Simulation summary

* Zr3Zn2Al intermetallic (Cmmm, #65): DFT (r2SCAN) resistivity times mean free path along worst axis 32.6 ×10⁻¹⁶ Ω m²
* Y2Pd3AuSn4 intermetallic (P-4m2, #115): DFT (r2SCAN) resistivity times mean free path along worst axis 16.8 ×10⁻¹⁶ Ω m²